Calculated properties

[PBE] CdZn4S5 (Cm), neutral Zn vacancy (site 4 of 4), 30-atom cell, from the pure elements: E_form = 4.0 eV
[PBEsol] Lu3 Mg2 Y1 (C2, no. 5): calculated band gap E_g = 0.0 eV
[LDA] C1 Hf4 N1 (Cmmm, no. 65), (010)-oriented surface, film thickness 15.2 Å: DOS within ~0.2 eV of E_F = 0.643 states/eV per atom
[PBEsol] Co1 Pt1 Si4 (R-3m, no. 166), neutral cobalt on the platinum site, 24-atom supercell: average outward displacement of the defect's nearest neighbors = -0.126 angstrom, largest atomic shift in the host crystal = 0.139 angstrom